Simulation summary

1. Li2Pb [Fd-3m], on the lattice of Ga2Pb: PET-OMat-S (machine-learned potential) lowest optical phonon at the zone centre (negative if imaginary) 18.09 cm⁻¹
2. molybdenum disulfide, 2D sheet, +4% biaxial strain in its plane: LAK lowest optical phonon at the zone centre (negative if imaginary) 264.3 cm⁻¹
3. cubic indium arsenide [F-43m], -4.5% biaxial strain in the (001) plane, other dimensions held: PBEsol lowest optical phonon at the zone centre (negative if imaginary) 233.2 cm⁻¹
4. V2CSi [R-3m]: PET-OMAD-S (machine-learned potential) lowest optical phonon at the zone centre (negative if imaginary) 159.2 cm⁻¹
5. B2 nickel monoaluminide, +1% uniaxial strain along [111]: EAM (force field) lowest optical phonon at the zone centre (negative if imaginary) 260.4 cm⁻¹
6. MoSi2-type HfPd2, +2.4% biaxial strain in the (001) plane: PET-OMAD-S (machine-learned potential) lowest optical phonon at the zone centre (negative if imaginary) 119.6 cm⁻¹
7. BaMgFeH6 [F-43m]: SevenNet-0 (machine-learned potential) lowest optical phonon at the zone centre (negative if imaginary) -587.3 cm⁻¹
8. wurtzite indium nitride [P6_3mc], -1.5% uniaxial strain along [0001]: PET-OMat-S (machine-learned potential) lowest optical phonon at the zone centre (negative if imaginary) 89.86 cm⁻¹